First-principles data

With scalar-relativistic ωB97M-V, we obtain for an isolated pair of neutral C and V atoms (lowest electronic state found, spin-unrestricted) (remark: unlike r2SCAN's) a 2M_S at R = 0.9 Å of 1.
Calculations on the reaction O-[C5H15N2Si]* + MoO2Cl2 → O-MoOCl2(O[C5H15N2Si])* at a full inhibitor layer of tris(dimethylamino)(methyl)silane (bound by SiMe(NMe2)3 + H* → SiC5H15N2* + C2H7N; 1.4 per nm²) on a-SiO2 with an OH site density of 4.1 sites/nm² (simulation cell cross-section 1.45 nm²) with r²SCAN+rVV10 (remark: not checked against measurements; one patch of a glass that a learned potential made; other bonds change too; the slab has a lower form) yield a reaction energy from the separated reactants to the adsorbed products of -0.97 eV.
Calculations on the reaction Co(CO)* + CO(g) → Co(CO)2* at a top Co atom (originally bonded to 5 Cl) on CoCl2(10-14) (1.49 nm² cell) with r²SCAN+rVV10 (remark: not checked against measurements; another spin state is close in energy) yield a reaction energy of the ligand's uptake of -0.14 eV.
Calculations on an O atom (neighbours Ga at 1.82 Å (which has 4 O), Zn at 1.96 Å (5 O), Ga at 2.01 Å (5 O), Zn at 2.28 Å (4 O); 3.37 Å from the defect) at interstitial H (charge -1; as H on metal; nearest metals In at 1.8 Å, Zn at 2.2 Å, Zn at 2.9 Å, Zn at 2.9 Å and Ga at 3.1 Å) in amorphous In-Ga-Zn-O (In:Ga:Zn = 1:3:2) with LAK on r²SCAN geometries (remark: such values missed their lab check; a learned potential made the glass; usually not the lowest form at this charge; includes a lasting rearrangement of the glass) yield a ¹⁷O C_Q of 3.78 MHz and an asymmetry η_Q of the quadrupole coupling tensor of 0.63.